First-principles data

Q: What does hybrid DFT (HSE06) give for substitutional P on the O site (PO) (site 4 of 4) in Ta2ScYO8 in C2 (substitution level 1/16)?
A: The calculated HOMO-LUMO energy gap ΔEHL is 1.537 eV, the total spin moment per cell is 1 μ_B and the maximum site-projected spin moment is 0.340 μ_B.

Q: What does hybrid DFT (HSE06) give for Nb substituting for Pd in PdSe2 in Pa-3 (1 in 8)?
A: The calculated HOMO-LUMO energy gap ΔEHL is 0.000 eV.

Task: estimate the hybrid DFT (HSE06) result for substitutional Sb on the Ti site (SbTi) in TiS2 in I41/amd (substitution level 1/8).
Answer: calculated HOMO-LUMO energy gap ΔEHL 0.000 eV

Task: estimate the DFT-PBEsol result for substitutional As on the S site (AsS) (site 2 of 2) in Ag3RbS2 in C2/m (substitution level 1/12).
Answer: calculated HOMO-LUMO energy gap ΔEHL 0.000 eV

Task: estimate the DFT (LDA) result for Ge4Si7C in R3.
Answer: calculated HOMO-LUMO energy gap ΔEHL 0.180 eV

Task: estimate the DFT (LDA) result for a neutral Si-on-Ge antisite (site 6 of 8) in SnSiGe2 in P1 (32-atom cell).
Answer: calculated HOMO-LUMO energy gap ΔEHL 0.000 eV

Q: What does hybrid DFT (HSE06) give for ordered HgS0.5Te0.5 in I-42d?
A: The calculated HOMO-LUMO energy gap ΔEHL is 0.068 eV.

Task: estimate the HSEsol result for substitutional vanadium on the Ti site in a sheet of Ti2HfTe6 (substitution level 1/8) (remark: doubtful: the moment doesn't fit the electron count, so bands are partly filled on this k-mesh).
Answer: calculated HOMO-LUMO energy gap ΔEHL 0.000 eV, total spin moment per cell 2.811 μ_B and maximum site-projected spin moment 2.491 μ_B

Q: What does SCAN+rVV10 give for Se substituting for As in Ga2AsSb in I-42d (1 in 8)?
A: The calculated HOMO-LUMO energy gap ΔEHL is 0.000 eV.

Q: What does DFT (LDA) give for V substituting for Si in Si in Ia-3 (1 in 64) (remark: doubtful: the moment doesn't fit the electron count, so bands are partly filled on this k-mesh)?
A: The calculated HOMO-LUMO energy gap ΔEHL is 0.000 eV.

Task: estimate the hybrid DFT (HSE06) result for substitutional Co on the Rh site (CoRh) in Rh3La7 in P63mc (substitution level 1/12).
Answer: calculated HOMO-LUMO energy gap ΔEHL 0.000 eV

Task: estimate the HSE12 result for a neutral Sn vacancy (site 5 of 5) in Mg3Sn5O8 in Pm (32-atom cell).
Answer: calculated HOMO-LUMO energy gap ΔEHL 0.784 eV